Computed values

crystal; space group; case; functional; remark; result
bare θ-TaN(0001), ending in Ta; -; ordered monolayer of the carboxylic acid C5H10O2 (R-COOH → RCOO* + ½ H2, R = butyl), 5.38 molecules per nm², 2 per cell; rev-vdW-DF2; a carboxylate has bent over, and binds through its carbon too; "total number of gauche linkages in the tails 0 per cell; average number of bonds formed with the substrate 3.5 per molecule; mean d(O_mol–Ta_surf) 2.03 Å; mean d(C_mol–Ta_surf) 2.45 Å"
free-standing (011) slab of monoclinic (P21/c) Hf0.5Zr0.5O2 with 8 cation layers; -; Hf and Zr in alternate planes, with 1 × (3 O replaced by 2 N) on each face per 38 Å² cell; PBEsol on r2SCAN+rVV10 geometries; not checked against measurements; "γ_surf (mean of both faces, relative to the crystal and free NH3 and H2O at 0 K) 3.40 J m-2; excess energy over the bulk monoclinic (P21/c) polymorph and free NH3 and H2O molecules at 0 K 996.7 meV per cation; oxygen-to-nitrogen exchange reaction energy of the bare film with NH3, evolving H2O, per 3 O replaced by 2 N (negative when favoured) 4.316 eV; unsigned vacuum potential jump ΔV_vac between opposite faces 0.04 eV"
gold; Fm-3m; substitutional Re (Au site) at the 1/2⟨110⟩ dislocation of 60° character, Burgers vector 1/2⟨110⟩, line along ⟨110⟩, glide plane (111), one defect per 8.7 Å of line; RPBE on PBEsol geometries; "the same calculation in r2SCAN missed its lab check in other metals; relaxed with another moment than this method's; only the best place tried, as it's hardly bound or is repelled"; segregation energy to the dislocation, sign chosen so that positive means attraction 0.05 eV
α-cristobalite SiO2(101) surface with 4.9 single silanol groups/nm²; -; "reaction In-O-H* + SiH3(NiPr2) → In-O-SiH3* + HNiPr2 (next cycle's ligand exchange; following O-H* + InMe3 → O-InMe2* + CH4 and then O-InMe2* + H2O → O-InMe(OH)* + CH4 and then O-InMe(OH)* + H2O → O-In(OH)2* + CH4; the grafted In is bonded to one O and one OH of the surface), 1.63 nm² cell"; r2SCAN+rVV10; "not checked against measurements; other bonds change too; the starting surface has a lower form"; "energy of the separated products relative to the separated reactants -0.69 eV; reaction energy from isolated reactants to adsorbed products (before desorption) -2.11 eV; desorption energy E_des of the gaseous product 1.42 eV"
gaseous InCl2(AsH3); -; name: (arsine)dichloroindium; G0W0@ωB97X-D3(BJ)//ωB97X-D3(BJ); not checked against measurements; "negative of the energy of occupied level 1 relative to vacuum, counted from the highest, degenerate levels grouped 8.3 eV; negative of the energy of occupied level 2 relative to vacuum, counted from the highest, degenerate levels grouped 10.6 eV; negative of the energy of occupied level 3 relative to vacuum, counted from the highest, degenerate levels grouped 10.9 eV; negative of the energy of occupied level 4 relative to vacuum, counted from the highest, degenerate levels grouped 11.1 eV; negative of the energy of occupied level 5 relative to vacuum, counted from the highest, degenerate levels grouped 11.3 eV; negative of the energy of occupied level 6 relative to vacuum, counted from the highest, degenerate levels grouped 11.5 eV"
amorphous oxide of In and Ga in the atomic ratio 1:5; -; "Ga atom (with a share of the trapped electrons; neighbours O at 1.89, 1.94 and 1.95 Å; nearest metal In at 2.62 Å; 2.57 Å from the defect) at interstitial H (charge -1; as a hydroxyl; nearest metals In at 2.5 Å, Ga at 2.6 Å, Ga at 2.6 Å, In at 3.0 Å and Ga at 3.2 Å)"; HSE06 ΔSCF on r2SCAN geometries; "not checked against measurements; a learned potential made the glass; metals trap two of the electrons, and in HSE06 such forms are almost never as stable as charge +1; without the cell's charged background, about 0.2 eV higher per unit of positive charge"; ΔBE(Ga 2p) relative to the Ga mean in the defect-free film -0.42 eV
bare Ta(110) surface; -; "F atom (bonded to 3 Ta of the surface; one of 5 alike) of reacted SF6 (split into FS (on Ta) and 5 × F (on Ta)), coverage 0.81 per nm²"; r2SCAN+rVV10; other products may be lower; "closest F–Ta contact distance to the surface 2.20 Å; longest F–Ta bond length to the surface 2.25 Å; height above the topmost non-hydrogen atom of the adsorbate-free surface 1.4 Å"
hydroxylated monoclinic HfO2(001), with 7.6 bridging OH per nm², then modified (OH replaced by Cl: 5.7 per nm²); -; recoil ejection of HfCl from the surface, kick along the outward normal to the group HfCl as a whole with ligands that it shared with its neighbours, which has 4 Hf-O, 1 Hf-Cl and 1 Cl-Hf bonds to the surface and whose Hf lies 2.52 Å below the highest atom, 1.06 nm² cell at 0 K, one trajectory after a recoil of 13.77 eV, the departing fragment being the kicked atoms with any ligands that hung on them, less any that have broken away; r2SCAN molecular dynamics; may be off, as the trajectory didn't conserve energy well; "maximum restoring force on the departing fragment 6.37 eV/Å; rise of the departing fragment at the peak restoring force 0.79 Å"
MoOF4 on NH-precovered Mo(110) (10.7 NH/nm²); -; 1.12 nm² cell; optB88-vdW//rev-vdW-DF2; "the same calculation in rev-vdW-DF2 missed its lab check on clean surfaces; it may split as it lands"; ΔΔE_ads vs. clean surface (positive = weaker binding) 1.09 eV
perovskite CaTiO3 with 4 Sr for Ca and 4 Hf for Ti in 8 formula units; -; one quasi-random cell, stress-free, space group P1; r2SCAN+rVV10; not checked against measurements; "mean bond distance around Hf 2.061 Å; shortest Hf bond length 2.004 Å; effective coordination number (ECoN) of Hf 5.9; maximum atomic displacement of Hf relative to its ideal position 0.11 Å; maximum atomic displacement of O relative to its ideal position 0.62 Å"
the first transition state in the aqueous cleavage of the Si-Si bond of Si(SiH3)F2-SiH3 (a cluster model of silicon) by water; -; "6 further explicit waters, in pure water, associative path; at this point: Si-O forms and H transfer"; ωB97M-V/SMD//B3LYP-D4; -; "Wiberg bond order between the central Si and the leaving Si 0.93; net atomic charge of the silicon centre from intrinsic atomic orbitals 1.15 e; IAO-derived partial atomic charge on the Si being displaced 0.32 e; forming-bond Si–O Wiberg index 0.41"
otherwise H-saturated Si(111) surface; -; "band of the rock of GeH3 bonded to Si (mixed with the motion of the slab's own bonds; 4 modes per cell) at the reacting site after the step Ge2H6(g) → GeH3* + GeH3* (at two neighbouring top atoms (bare Si and bare Si)), 1.2 nm² cell"; PBEsol; "not checked against measurements; the product may have lower forms; less sure, as it couples to atoms that were held; rough, from few k-points"; IR intensity per cell summed over both in-plane directions 15 km/mol